DFT results

InP [F-43m], recoiling P atom, bonded to 4 In, 144-atom cell at 0 K, kicked along [-0.2 -1 -0.57], 29° from pointing at a bonded neighbour, on a line that passes 1.2 Å from the In atom 2.2 Å ahead, one trajectory after a recoil of 14.3 eV by r2SCAN molecular dynamics → potential energy relative to the perfect crystal at 3.59 fs 0.66 eV, potential energy relative to the perfect crystal at 6.06 fs 2.02 eV, potential energy relative to the perfect crystal at 8.69 fs 4.28 eV, potential energy relative to the perfect crystal at 11.67 fs 6.93 eV, potential energy relative to the perfect crystal at 17.19 fs 6.82 eV, potential energy relative to the perfect crystal at 26.14 fs 4.47 eV
BN [F-43m, cubic], PKA on the B sublattice, single 97.2 eV recoil along [-1 0.15 0.55] in a 184-atom cell at 0 K, 4-fold N coordination, launched 46° from the vector to a bonded neighbour, initial line of flight passing 0.7 Å from the N atom 2.9 Å ahead by r2SCAN molecular dynamics → potential energy relative to the perfect crystal at 258.46 fs 31.97 eV
AlSb [F-43m, cubic], PKA on the Al sublattice, E_PKA = 14.3 eV, single run, coordination 4 Sb, 144-atom box, 0 K, recoil angle ≈3° to [100] and 53° to a PKA-to-neighbor bond vector, impact parameter b = 2.0 Å for Sb 4.7 Å ahead by r2SCAN molecular dynamics → potential energy relative to the perfect crystal at 3.35 fs 0.45 eV, potential energy relative to the perfect crystal at 5.62 fs 1.20 eV, potential energy relative to the perfect crystal at 7.97 fs 2.17 eV, potential energy relative to the perfect crystal at 11.68 fs 3.68 eV, potential energy relative to the perfect crystal at 17.02 fs 4.85 eV, potential energy relative to the perfect crystal at 24.03 fs 4.54 eV
InGaZnO4, PKA on the O sublattice, layered, Ga/Zn-ordered structure, axes b < a < c, bonded to 2 Ga and 2 Zn, 182-atom cell at 0 K, kicked about 3° off the line of one of its bonds, towards that neighbour, 3° from pointing at a bonded neighbour, 82° from the c axis, on a line that passes 0.1 Å from the Ga atom 1.9 Å ahead, one trajectory after a recoil of 35.7 eV by r2SCAN molecular dynamics (remark: may be off, as a trajectory didn't conserve energy well) → potential energy relative to the perfect crystal at 2.71 fs 7.44 eV, potential energy relative to the perfect crystal at 3.82 fs 18.65 eV, potential energy relative to the perfect crystal at 5.68 fs 28.11 eV, potential energy relative to the perfect crystal at 8.64 fs 3.43 eV, potential energy relative to the perfect crystal at 12.76 fs 2.15 eV, potential energy relative to the perfect crystal at 18.51 fs 6.84 eV
Sb2Te3, PKA on the Te sublattice, tetradymite structure, recoil atom with 6 Sb bonds, 140-atom supercell at 0 K, r2SCAN+rVV10 equilibrium lattice, kicked along [0.66 -1 0.34 -0.02], 48° off the nearest bond, line of flight 0.9 Å from the Te atom 4.2 Å ahead, one trajectory, recoil energy 15.7 eV by r2SCAN molecular dynamics → potential energy relative to the perfect crystal at 883.52 fs 7.73 eV, potential energy relative to the perfect crystal at 1326.02 fs 6.31 eV
InGaAs2, PKA on the Ga sublattice, CuAu ordered zinc-blende supercell of 144 atoms at 0 K, atom with 4 As bonds kicked with 8.29 eV along [-0.75 1 0.93], 65° off the nearest bond direction, passing within 2.0 Å of the In atom 3.6 Å ahead, single trajectory by PBEsol on r2SCAN geometries (remark: not checked against measurements) → maximum potential energy along the trajectory relative to the perfect crystal 6.13 eV
WSe2, recoiling W atom, 2H polytype, bonded to 6 Se, 150-atom cell at 0 K, at r2SCAN+rVV10's lattice, kicked along [0.69 0.31 -1 -0.51], 31° from pointing at a bonded neighbour, on a line that passes 1.3 Å from the Se atom 2.2 Å ahead, one trajectory after a recoil of 27.1 eV by RPBE on r2SCAN geometries (remark: not checked against measurements) → maximum potential energy along the trajectory relative to the perfect crystal 18.94 eV
Si2N2O, PKA on the Si sublattice, sinoite-type, a > b > c, 3 N + 1 O coordinated site, 200 atoms, T = 0 K, PKA direction [-0.32 1 -0.84], 36° off the closest bond, passing 1.0 Å from the O atom 3.6 Å ahead, one run with a 61.6 eV recoil by HSE06 on r2SCAN geometries (remark: not checked against measurements) → maximum potential energy along the trajectory relative to the perfect crystal 47.01 eV
HfO2, PKA on the O sublattice, m-phase (baddeleyite, a < b < c, β = 99°), PKA coordinated by 4 Hf, 192 atoms, T = 0 K, recoil along [-0.2 -0.29 -1] at 33° to a bonded-neighbour direction, passing 0.9 Å from the O atom 2.5 Å downrange, one trajectory, E_PKA = 42.8 eV by PBEsol on r2SCAN geometries (remark: not checked against measurements) → maximum potential energy along the trajectory relative to the perfect crystal 28.39 eV
GaP [F-43m], recoiling P atom, bonded to 4 Ga, 144-atom cell at 0 K, kicked along [0.32 -0.48 1], 26° from pointing at a bonded neighbour, on a line that passes 1.0 Å from the Ga atom 2.1 Å ahead, one trajectory after a recoil of 39.1 eV by HSE06 on r2SCAN geometries (remark: not checked against measurements; may be off, as a trajectory didn't conserve energy well) → maximum potential energy along the trajectory relative to the perfect crystal 28.67 eV
SiO2, recoiling Si atom, α-quartz structure, bonded to 4 O, 180-atom cell at 0 K, kicked about 3° off [11-20], 56° from pointing at a bonded neighbour, on a line that passes 0.3 Å from the Si atom 4.9 Å ahead, one trajectory after a recoil of 35.7 eV by r2SCAN molecular dynamics → potential energy relative to the perfect crystal at 37.46 fs 26.46 eV, potential energy relative to the perfect crystal at 54.99 fs 28.47 eV, potential energy relative to the perfect crystal at 83.77 fs 27.63 eV, potential energy relative to the perfect crystal at 124.93 fs 25.76 eV, potential energy relative to the perfect crystal at 185.52 fs 23.28 eV, potential energy relative to the perfect crystal at 277.55 fs 16.72 eV